- K substituting for Au at the Σ7 (321)[-111] symmetric tilt grain boundary in fcc Au, one K atom per 0.32 nm² of boundary, pulled along its normal at 0 K with the lateral lattice held, 44-site bicrystal 5.1 Å across at its narrowest with boundaries 12 Å apart: r2SCAN meta-GGA (remark: not checked against measurements) last normal stress before it first gives way 5.7 GPa